Ba$_2$FeO$_3$Br (space group P4/nmm, tetragonal) was studied in r²SCAN+U+rVV10, where its magnetic moment per atom equals 0.00 μ_B/atom.
Within r2SCAN, gadolinium scandium oxide (space group Pnma, orthorhombic) is found to have a magnetic moment per atom of 0.00 μ_B/atom.